Task: estimate the r2SCAN result for KTl2LuF6 (space group I4/m).
Answer: in-plane (ab) electron effective mass 0.46 m0 and effective mass of electrons along the crystallographic c axis 0.99 m0

Q: What does r2SCAN+rVV10 give for B3S3Br3 (space group P2_1/c, No. 14)?
A: The electron effective mass along b is 1.8 m0, the electron effective mass at 17° from c* is 3.6 m0 and the electron effective mass at 17° from the a axis is 12 m0.

Task: estimate the r2SCAN+rVV10 result for Rb2CeAg2Te4 (space group C2/m).
Answer: electron effective mass along b 9.9 m0

Q: What does r2SCAN give for lanthanum orthoniobate (space group I4_1/amd, No. 141)?
A: The in-plane (ab) electron effective mass is 1.3 m0 and the effective mass of electrons along the crystallographic c axis is 0.96 m0.

Q: What does r2SCAN+rVV10 give for YZnCl5 (space group C2/c)?
A: The effective electron mass along c* is 0.69 m0, the electron effective mass along b is 0.88 m0 and the m_e* along a is 4.3 m0.

Task: estimate the r2SCAN result for Li3Tl3PtO8 (space group R-3m, No. 166).
Answer: in-plane (ab) electron effective mass 0.63 m0 and effective mass of electrons along the crystallographic c axis 0.49 m0

Task: estimate the r2SCAN result for Li2BiPuS4 (space group P2/m, No. 10).
Answer: effective mass of electrons at an angle of 5° to [101] 9.2 m0, electron effective mass along b 16 m0 and effective mass of electrons at an angle of 8° to [10−1] 46 m0

Task: estimate the r2SCAN+U result for NaIn2UCl6 (space group R3, No. 146).
Answer: in-plane (ab) electron effective mass 1.2 m0 and effective mass of electrons along the crystallographic c axis 0.80 m0

Q: What does r2SCAN+rVV10 give for Tl2HgSnTe4 (space group I-42m, No. 121)?
A: The in-plane (ab) electron effective mass is 0.19 m0 and the effective mass of electrons along the crystallographic c axis is 0.13 m0.

Task: estimate the r2SCAN result for Tl2SeCl2F4 (space group I4/mmm, No. 139).
Answer: in-plane (ab) electron effective mass 19 m0 and effective mass of electrons along the crystallographic c axis 0.33 m0

Task: estimate the r2SCAN+rVV10 result for Li2TlAg3Br6 (space group C2/m).
Answer: m_e* at 10° from the (100) plane normal 0.48 m0, effective electron mass at 10° to the c direction 0.63 m0 and electron effective mass along b 0.81 m0

Task: estimate the r2SCAN+rVV10 result for Rb4GeTcS6 (space group P1).
Answer: electron effective mass at 11° from c* 6.2 m0, electron effective mass at 11° from the b axis 13 m0 and m_e* at 12° from the (100) plane normal 15 m0